According to HSE06, Co4IrTa (F-43m) (remark: doubtful: the run may have ended in a false, metastable or unconverged electronic or spin state) has a lowest optical phonon at the zone centre (negative if imaginary) of -281.5 cm⁻¹. At the PBEsol level, AlGaScN3 (Imm2) (uniaxial strain ∥ [010]: +1.5%) shows a lattice constant a of 2.990 Å, a lattice constant b of 4.407 Å, a lattice constant c of 8.916 Å, a density of 5.192 g/cm³, a mean distance to the nearest neighbour of 2.063 Å and a shortest distance from N to its first shell of neighbours of 2.024 Å. Measurements on unstrained BaB2SnO6 (dolomite type, R-3) find a static permittivity of 8.5 (ceramic, at 1 MHz). According to PBEsol, BaB2SnO6 (R-3) (-1% biaxial strain in the (0001) plane) has a static dielectric constant of 11. According to HSE06, TaHfCa2Sb4 (P2/m) has a volume of 27 Å³/atom. At the r2SCAN+rVV10 level, Bi2SrS4 (R-3m) shows a calculated smallest direct gap of 1.390 eV. According to SevenNet-0 (machine-learned potential), Al5GaSbAs5 (P3m1) (remark: without LO-TO splitting) has a highest zone-center phonon of 332 cm-1. According to r2SCAN, Al2Co2Si (P-3m1) has a resistivity at 300 K of 12 μΩ cm. According to DD-r2SCANH, Nb3AgO8 (C2/c) has a calculated band gap of 3.3 eV. At the PBEsol+DMFT level, Ru3Mo5 (Cmmm) shows a largest lasting moment of a d shell in the paramagnet of 0.156 μB, a largest instantaneous moment of a d shell of 1.786 μB and a mass enhancement of the quasiparticles of 1.162. According to PBEsol, Au2MgSiSe4 (Pmn21) has a shear modulus (Hill average) of 12.57 GPa, a Young's modulus (Hill average) of 33.55 GPa, a Poisson's ratio (Hill average) of 0.334, a longitudinal speed of sound in a polycrystal of 2.757 km/s and a transverse speed of sound in a polycrystal of 1.377 km/s. At the AM05 level, α-Ti (P63/mmc) (uniaxial strain ∥ [11-20]: +0.5%) (remark: without LO-TO splitting) shows a highest zone-center phonon of 195 cm-1. According to PET-OMat-S (machine-learned potential), GaAl2N2As (I-4m2) has an elastic constant C44 of 80.98 GPa, a Poisson's ratio (Hill average) of 0.304, a Vickers hardness (empirical estimate) of 8.118 GPa, a longitudinal speed of sound in a polycrystal of 6.628 km/s, a transverse speed of sound in a polycrystal of 3.519 km/s and an elastic Debye temperature of 480.7 K. According to r2SCAN, NiSrSi (P4/nmm) ((001) plane strained biaxially by +1%) (remark: without LO-TO splitting) has a highest zone-center phonon of 352 cm-1. According to HSE06, ZnRhMg (P-62m) (remark: doubtful: it includes the strain energy of another functional's geometry) has a formation energy of -0.4 eV/atom. At the GFN1-xTB (tight binding) level, AlGa2BAs4 (I-42m) shows an elastic constant C44 of 49.85 GPa, a Poisson's ratio (Hill average) of 0.279, a Vickers hardness (empirical estimate) of 5.857 GPa, a longitudinal speed of sound in a polycrystal of 5.086 km/s, a transverse speed of sound in a polycrystal of 2.816 km/s and an elastic Debye temperature of 342.7 K. According to DD-RSH-CAM, InScFr2I6 (Fm-3m) has a calculated band gap of 3.6 eV. At the PBEsol level, Ta2SrPb3O9 (P63/m) shows a bulk modulus of 91 GPa. According to HSE06, BaSrCa2Bi2O (I4mm) has a volume of 30 Å³/atom. At the rVV10 level, Al4Pd2CaBa (Amm2) shows a density of states within about 0.2 eV of the Fermi level of 0.414 states/eV per atom. According to r2SCAN, MoTiSi4C6 (Pmm2) has a lowest optical phonon at the zone centre (negative if imaginary) of 100.7 cm⁻¹. According to TASK, orthorhombic SiS2 has a calculated band gap of 4.0 eV. At the r2SCAN+D3(BJ) level, VNb3C2Si2 (Pm) shows a formation energy of -0.6 eV/atom. According to r2SCAN, monoclinic NbAlO4 ((001) plane strained biaxially by +2%) (remark: without LO-TO splitting) has a highest zone-center phonon of 933 cm-1. According to PBEsol+DMFT, PdRb2H4 (P42/mnm) has a largest lasting moment of a d shell in the paramagnet of 0.000 μB and a largest instantaneous moment of a d shell of 0.660 μB. Experimentally, Ba3GeS5 (orthorhombic, Pnma) has a band gap of 3.0 eV (single crystal). According to DD-RSH-CAM, Ba3GeS5 (P-43m) has a calculated band gap of 4.3 eV. According to PBEsol+DMFT, GaCo4Y (F-43m) has a largest lasting moment of a d shell in the paramagnet of 0.651 μB, a largest instantaneous moment of a d shell of 1.552 μB and a mass enhancement of the quasiparticles of 2.098. According to r2SCAN, Zn3AuZr4 (P4/mmm) has a volume of 19 Å³/atom. According to PET-MAD-S 1.6 (machine-learned potential), Rb2CaCl2I2 (I4/mmm) (-1% biaxial strain in the (001) plane) has an energy relative to the unstrained cell of 1.247 meV/atom and a mean in-plane stress, positive in tension of -0.534 GPa. According to SOGGA11, RhK2O2F (P-3m1) has a volume of 16 Å³/atom. According to HSE06, Zr4Se3S (I4mm) has a density of states within about 0.4 eV of the Fermi level of 0.463 states/eV per atom, a highest zone-centre vibration of the computed cell of 297.3 cm⁻¹ and an energy of mixing from ZrS and ZrSe in the P4/nmm structure of 14.94 meV/atom. According to r2SCAN+D3(BJ), Janus SnSSe (uniaxial strain ∥ [11-20]: +3%) has a lattice constant a of 3.750 Å, a density of 5.105 g/cm³, a mean distance to the nearest neighbour of 2.607 Å, a shortest distance from Sn to its first shell of neighbours of 2.576 Å, a longest distance from Sn to its first shell of neighbours of 2.708 Å and a mean transverse strain of -0.851 %. According to PET-OMat-S (machine-learned potential), Al3GaP2As2 (Amm2) (pressurized to 2 GPa) has a mean lattice thermal conductivity at 300 K of 35.98 W/(m K) and a mean lattice thermal conductivity at 300 K with a single isotope of each element of 36.61 W/(m K).